Calculated properties

compound	space group	case	theory	remark	surface energy γ [J m-2]
Rb2InGe4As7	Cm	(20-1) surface	r²SCAN+rVV10	perhaps lowered by a distortion	0.47
rhombohedral Ga41Mo8	R-3	(02-21) surface plane	r²SCAN	-	1.03
B2 CuY	-	(211) surface plane	r²SCAN+rVV10	-	1.44
monoclinic BiS2Sc	P2_1/m	(11-1) surface plane	r²SCAN	-	0.43
hexagonal Ho5Tl3	P6_3/mcm	(0001) surface plane	r²SCAN	-	1.02
orthorhombic GeN2Ti4	Cmcm	(131) surface plane	r²SCAN	-	1.90
La3Ru8B6	Fmmm	(010) surface	GGA-PBEsol	-	1.89
petedunnite (CaZnSi2O6)	C2/c	(11-1) surface	r²SCAN	-	1.04
orthorhombic Cu2Y	Imma	(010) surface plane	r²SCAN	-	1.35
antiperovskite CTi3Tl	-	(210) surface plane	r²SCAN	-	2.28
triclinic IrN40Si29	P1	(100) surface plane	r²SCAN	-	2.40
one-dimensional long-period superstructure Cu3Pd	P4/mmm	(107) surface plane	r²SCAN	-	1.81
DyCu2Ge2	I4/mmm	(104) surface	GGA-PBEsol	-	1.25
monoclinic O6PbTi2	C2/m	(001) surface plane	r²SCAN	-	1.03
monoclinic AlIn3N4	Cm	(11-1) surface plane	r²SCAN	-	1.51
tetragonal Mo3W2	I4/mmm	(118) surface plane	r²SCAN	-	3.46
NaBS2	R-3c	(0001) surface	r²SCAN	-	0.18
cubic GeTa	P2_13	(110) surface plane	GGA-PBEsol	-	2.03
rhombohedral InSnTe	R-3m	(0001) surface plane	r²SCAN+rVV10	-	0.12
bcc yttrium	-	(100) surface plane	r²SCAN+rVV10	-	0.98
monoclinic S2Sb3Te2	C2/m	(401) surface plane	r²SCAN+rVV10	-	0.27
monoclinic CdCu2GeSe2Te2	C2	(111) surface plane	r²SCAN	may be polar	0.42
cubic NdPt3	Pm-3m	(210) surface plane	LDA	-	1.83
monoclinic F2O2Sr2	C2/m	(11-1) surface plane	r²SCAN+rVV10	-	0.60